Ge(001)-(2×1):H surface, apart from the reacting sites, reaction GeH2* → Ge* + H2(g) (elimination from an adsorbed fragment; the group's H leaves with one of its own H atoms) bridging neighbouring atoms of two dimers in one row (Ge and Ge), surface cell area 2.56 nm² | ωB97M-V//r²SCAN+rVV10 with a CCSD(T) cluster correction (remark: not checked against measurements) | forward activation energy 1.78 eV | ΔE‡_rev (adsorbed products) 1.22 eV